At the PBEsol ΔSCF on r²SCAN geometries level, Al replacing Si in sinoite (Si2N2O) (charge -1, atom: O with 1 Si at 1.58 Å and 1 Al at 1.72 Å, 1.7 Å from the defect) (remark: such values missed their lab check) shows an O 1s core-level shift (CLS) referenced to the ideal bulk crystal of -1.73 eV.